1. α-cristobalite SiO<sub>2</sub>(101) slab bearing 4.9 single silanols (≡Si-OH) per square nanometer of surface, band of the N-H stretch of NH bonded to C and Hf (one mode per cell) at the reacting site after the step O-HfCl3* + MeNH2 → O-HfCl2(NHMe)* + HCl (earlier: HfCl4 binds at O-H and loses Cl as HCl), A<sub>cell</sub> = 1.6 nm²: r²SCAN+rVV10 (remark: the product may have lower forms) average length of the stretching bonds 1.018 Å, Cartesian IFC between the bonded atoms in the bond direction 39.6 eV/Å²
2. a-InGaZnO<sub>4</sub> (6.9 OH/nm²), band of the Ga-O stretch of OH bonded to Ga (one mode per cell) at the reacting site before the step O-H* + O-SiH2(NHtBu)* → (O)2SiH2* + tBuNH2 (earlier: SiH2(NHtBu)2 binds at O-H and loses NHtBu as tBuNH2), A<sub>cell</sub> = 1.2 nm²: r²SCAN+rVV10 (remark: one small patch, and a learned potential made the glass) average length of the stretching bonds 1.822 Å, Cartesian IFC between the bonded atoms in the bond direction 16.5 eV/Å², contribution of the assigned motion to the band 76 %
3. bare Si(001) slab with the (2×1) reconstruction, band of the Ge-H stretch of GeH2 bonded to Ge (one mode per cell) at the reacting site after the step Ge2H6(g) → Ge2H5* + H* (at the two atoms of one dimer (bare Ge and bare Ge)), A<sub>cell</sub> = 2.4 nm²: rev-vdW-DF2 (remark: the product may have lower forms) average length of the stretching bonds 1.549 Å